Crystal  Space group  Case  Method  E_vac − E_CBM [eV]
TlSe-type TlInTe2  I4/mcm  (101) surface, 8.1 Å film  PW91  3.82